DFT results

bare Ru(0001) slab, surface Ru atom (bonded to 9 Ru, and to Cl of the adsorbate; level with the adsorbate-free surface's top heavy atom; one of 6 alike) beside intact adsorbed TiCl4, coverage 0.99 per nm² / r2SCAN ΔSCF on r2SCAN+rVV10 geometries (remark: its lab check passed, but had no case like this) / core-level Ru 3d5/2 binding energy (from the Fermi level, calibrated to one measured line): 279.67 eV / core-level Ru 3d5/2 binding-energy shift (relative to the substrate's own line): -0.33 eV / initial-state part of the Ru 3d5/2 shift (relative to the substrate's own line): -0.27 eV / final-state (screening) part of the Ru 3d5/2 shift (relative to the substrate's own line): -0.06 eV
initially clean (0001) facet of α-phase Al₂O₃ with HCl adsorbed to a surface density of 2.9 × 10¹⁴ molecules/cm², 1.37 nm² cell / RPBE//r2SCAN+rVV10 / shift of the vacuum level from the unmodified surface (against the potential deep in the slab): 2.02 eV
OH-terminated α-cristobalite SiO₂(101), 4.9 single SiOH/nm², reaction O-SiMe3* + Sn(NMe2)4 → O-Sn(NMe2)3* + SiMe3(NMe2) (inhibitor's displacement; following O-H* + SiMe3(NMe2) → O-SiMe3* + HNMe2; the grafted Si is bonded to one O of the surface), 1.63 nm² cell / HSE06-D3(BJ)//r2SCAN+rVV10 (remark: not checked against measurements; a lower path may exist; includes a rearrangement after desorption) / overall barrier (largest rise from any state to a later one, desorption included): 2.51 eV
HfO₂ on (001)-oriented Ge, Hf atom (bonded to 7 O at 2.03 to 2.20 Å; 5.4 Å into the amorphous HfO2 from the interface) in a stack / r2SCAN ΔSCF on HSE06 geometries (remark: atoms' shifts narrowly missed their lab check; one small model of the interface; the frozen core made Hf's shifts 21% too large in test molecules) / core-level Hf 4f binding-energy shift (relative to the mean line inside the amorphous HfO2): -0.33 eV
3C-silicon carbide [F4̄3m], In_C / r2SCAN with HSE06 band edges (remark: a charge may not be stable; an unsure finite-size correction; this method missed its lab check) / transition level above valence band (+4/+3): 0.23 eV / transition level below conduction band (+4/+3): 2.00 eV
dissociation of gaseous Mo(CO)₅(PH₃)⁻ into Mo(CO)₄(PH₃)⁻ and CO / ωB97M-V//ωB97X-D3(BJ) (remark: not checked against measurements; the ion is at best metastable) / dissociation energy at 0 K: 0.48 eV
reaction MoO2Cl2(g) + 4 BH3(g) → Mo(s) + 2 BH2Cl(g) + 2 BH2OH(g) + H2(g) / RPBE//rev-vdW-DF2 (remark: this method missed its lab check, putting depositions too far uphill) / electronic reaction energy: -3.63 eV / reaction free energy with each gas at 1 bar (200 °C): -3.38 eV / reaction free energy with each gas at 1 bar (300 °C): -3.37 eV / reaction free energy with each gas at 1 bar (400 °C): -3.36 eV
polar orthorhombic (Pca21) ZrO2 with Ca on 3.12% of the cation sites and compensating vacancies on 1.56% of the O sites, (111) film at +3% biaxial strain, one quasi-random Zr31CaO63 cell, uniform polarization reversal with oxygen crossing the cation planes, through Pbcm / HSE06 on r2SCAN+rVV10 geometries / calculated band gap (at the transition state): 4.94 eV
Nb12O29 [C2/m] / RPBE//rev-vdW-DF2 (remark: not checked against measurements; has imaginary modes; open d shells are described poorly without a U) / harmonic enthalpy of formation at 298 K (from solid Nb and O2 gas at 1 bar): -2.501 eV/atom
Zn/Si co-substituted wurtzite AlN with cation-site fractions of 8.33% Zn and 8.33% Si, (0001) film at +3% biaxial strain, one quasi-random Al40Zn4Si4N48 cell, uniform polarization reversal through the layered hexagonal structure / r²SCAN (remark: not checked against measurements) / switching barrier: 257.2 meV per formula unit / energy of the reversed state relative to the start, with the dopants left in place: 0.9 meV per formula unit / spontaneous polarization (half the charge switched along c): 122.9 μC/cm²
glassy In₂O₃, In atom (bonded to 5 O and 1 H; to 6 O without the defect; 2.18 Å from the defect) at an O vacancy holding two H (charge 0; as two H on metals; the missing O was bonded to 4 In; nearest metals In at 2.0 Å, In at 2.2 Å, In at 2.3 Å, In at 2.6 Å and In at 3.7 Å) / LAK on r2SCAN geometries (remark: such values missed their lab check, which had only other elements; a learned potential made the glass) / quadrupole coupling C_Q of ¹¹⁵In: 199 MHz
t-Hf₀.₅Zr₀.₅O₂ (001) slab in vacuum (P42/nmc, 6 cation layers), indexed on a 3.6 × 3.6 × 5.2 Å cell, Hf and Zr in alternate planes, with 2 HF taken up on each face per 26 Å² cell / r2SCAN on r2SCAN+rVV10 geometries (remark: not checked against measurements; it may have no barrier to the lower form; only metastable) / surface energy (mean of both faces, relative to the crystal and free HF at 0 K): -0.65 J/m² / energy relative to the bulk monoclinic (P21/c) phase and free HF at 0 K: -58.8 meV per cation / energy change from the bare film (per HF taken up, negative if favorable): -1.659 eV
gas-phase dissociative electron attachment e⁻ + TiCpMe → TiMe⁻ + Cp / B2GP-PLYP-D3(BJ)//ωB97X-D3(BJ) (remark: not checked against measurements) / thermochemical threshold energy at 0 K: 3.75 eV
LaNi₂Si [R3̄m] / RPBE + Boltzmann transport (remark: the same calculation in r2SCAN missed its lab check) / phonon-limited resistivity at 295 K (along a): 14.1 μΩ cm / phonon-limited resistivity at 295 K (along c): 51.8 μΩ cm / phonon-limited resistivity at 295 K (averaged over directions): 18.6 μΩ cm
Cl substituting for Al at the Σ7 (321)[-111] symmetric tilt grain boundary in CsCl-type RuAl, one solute atom per 1.00 nm² / r²SCAN (remark: not checked against measurements; the host has moments that may be an artifact) / Rice-Wang change in the work of separation per solute atom (negative if embrittling) (solute left where the cleavage finds it): -3.53 eV / change in the work of separation per area (solute left where the cleavage finds it): -0.57 J/m² / free-surface segregation energy from a substitutional site in bulk RuAl (negative if bound) (solute left where the cleavage finds it): -4.62 eV
aqueous cleavage of the Si-O bond of SiF3-OSO2OH (a cluster model of SiO2 in sulfuric acid) by HF, 3 further explicit waters, etchant at 1 mol/L, an alternative to the lowest path found, associative path / r2SCAN-D4/SMD//B3LYP-D4 (remark: this method missed its lab check) / Gibbs energy barrier at 25 °C (largest rise from the reactants or any minimum reached first): 17.4 kJ/mol
isolated Cs atom on substrate-free 1H-MoS₂ single layer with a same-side S vacancy pair on nearest-neighbour sites of the upper face, at the transition state for passing through / r2SCAN+rVV10 / deformation energy of the sheet: 8.34 eV
pair of neutral As and Sn atoms in vacuum, lowest electronic state found, positive if the Sn end is positive / scalar-relativistic r2SCAN / dipole moment (2.2 Å apart): 1.95 D
bare NiSi (010) substrate (Pnma axes, b < a, c), C atom (in C3NiO3; bonded to O and Ni, and to Ni of the surface) of reacted Ni(CO)4 (split into C3NiO3 (on Ni and Si) and CO (on Ni)), coverage 0.89 per nm² / r2SCAN+rVV10 (remark: the thin slab distorts; the surface is metastable, as it has a lower form; other products may be lower) / bond length C-O: 1.15 Å / bond length C-Ni: 2.03 Å / bond length C-Ni (to the surface): 1.86 Å / height above the adsorbate-free surface's top heavy atom: 2.1 Å
amorphous Ga-Zn oxide (Ga:Zn = 1:1), O atom (bonded to 2 Ga and 1 Zn; 2.76 Å from the defect) at interstitial H (charge -1; as H on metal; nearest metals Zn at 1.7 Å, Zn at 1.9 Å, Ga at 2.4 Å, Ga at 3.2 Å and Zn at 3.3 Å) / r²SCAN (remark: such values missed their lab check; a learned potential made the glass; usually not the lowest form at this charge) / quadrupole coupling C_Q of ¹⁷O: 4.90 MHz / field-gradient asymmetry η: 0.72
monoclinic hafnium oxide, F_O–Hᵢ pair, on the O site with 4 Hf neighbours at a mean 2.20 Å, net spin 1 μB at charge -1 and 0 μB at charge -2, in a metastable form at charge -1 / r²SCAN (remark: it has rearranged away from the named sites; one charge is never the lowest (negative U)) / mass-weighted displacement ΔQ between the charge states (-1/-2): 2.68 amu^½ Å / largest displacement of an atom between the charge states (-1/-2): 0.20 Å
reaction 3 Ni(CH2CHCH2)2(g) + SiH4(g) → Ni3Si(s) + 5 CH3CHCH2(g) + CH2CCH2(g) / CCSD(T) with measured sublimation enthalpies and rev-vdW-DF2's formation energy of the solid / reaction enthalpy at 298 K: -4.52 eV
the gas-phase dissociative ionization e⁻ + Ta(SiMe3)F4 → TaF4 + SiMe3⁺ + 2 e⁻ / r2SCAN-D4//ωB97X-D3(BJ) (remark: not checked against measurements) / thermochemical threshold energy at 0 K: 8.71 eV
EtOH adsorbed on Si0.5Ge0.5(100)-(2×1), with one H on each dimer atom, coverage 0.82 per nm², intact / RPA@PBEsol//r2SCAN+rVV10 (remark: not checked against measurements; one random arrangement of the alloy) / adsorption energy (negative if bound): -0.25 eV